Computed values

## a-Ta₂O₅ (4.7 OH/nm²), reaction [C4H9S]* + HfCl4 → Cl* + [C4H9S]HfCl3* at a full inhibitor layer of butanethiol (bound by BuSH + OH* → C4H9S* + H2O; 3.1 per nm²), less one molecule per cell,, slab cell with a surface area of 1.27 nm²
ωB97M-V//r2SCAN+rVV10 results
remark: not checked against measurements; one patch of a glass that a learned potential made; the slab has a lower form
reaction energy before product desorption, relative to the separated reactants: -2.02 eV
reaction energy between isolated reactants and isolated products: 0.51 eV

## the reaction Rh(cyclo[C(CHCH3)CHCHCHCH])* → Rh* + cyclo[C(CHCH3)CHCHCHCH]* on Rh(111)
optB88-vdW//rev-vdW-DF2 results
remark: this method puts whole depositions too far uphill
reaction energy with each species adsorbed separately: -0.06 eV

## elementary step MoO₂Br₂* + * → MoO₂Br* + Br* on Mo(110)
optB88-vdW//rev-vdW-DF2 results
remark: this method puts whole depositions too far uphill
reaction energy with each species adsorbed separately: -0.24 eV

## α-cristobalite SiO₂(101) slab with 4.9 single Si–OH groups per square nanometer of surface, reaction O-SiH2I* + H → O-SiH2* + HI (ligand's removal by a hydrogen atom; following O-H* + SiH2I2 → O-SiH2I* + HI; the grafted Si is bonded to one O of the surface), lateral cell size 1.63 nm²
RPBE//r2SCAN+rVV10 results
remark: not checked against measurements
reaction energy with reactants and products at infinite separation: 0.03 eV

## a-Si₃N₄ with an areal density of 4.3 per nm² for NH₂ and 4.3 per nm² for NH, reaction NH2* + BuNH2 → C4H10N* + NH3 (BuNH2 = butylamine), slab cell with a surface area of 1.16 nm²
ωB97M-V//r2SCAN+rVV10 results
remark: not checked against measurements; its edge-sharing tetrahedra may be unusually reactive; one patch of a glass that a learned potential made; the slab has a lower form
reaction energy before product desorption, relative to the separated reactants: -0.75 eV
reaction energy between isolated reactants and isolated products: -0.27 eV
gaseous product desorption energy: 0.47 eV

## dissociation of SiI₂N(C(CH₃)(NCH₃))(CH₃)* into SiIN(C(CH₃)(NCH₃))(CH₃)* and I* on Si-terminated NiSi₂(111)
RPBE//rev-vdW-DF2 results
remark: not checked against measurements
reaction energy with each species adsorbed separately: -0.69 eV

## otherwise clean GaN(10-10), with one Al atom in the nearest like top site that isn't bonded to the site, reaction CH3* + H* → CH4(g) (recombinative desorption) at two bonded surface atoms (Ga-CH3 and N-H), lateral cell area of 1.32 nm²
rev-vdW-DF2//r2SCAN+rVV10 results
remark: not checked against measurements
ΔE_rxn (separated products): 1.50 eV
ΔE_rxn (adsorbed products, before desorption): 1.31 eV
ΔE_des of the gaseous product: 0.19 eV

## Si₀.₅Ge₀.₅(100)-2×1 surface with one hydrogen atom bonded to each end of every dimer, reaction Ge2H6 → GeH3* + GeH3* (opening one of the surface's Si-Ge bonds), slab cell with a surface area of 1.22 nm²
optB88-vdW//r2SCAN+rVV10 results
remark: not checked against measurements; one random arrangement of the alloy
reaction energy before product desorption, relative to the separated reactants: 1.07 eV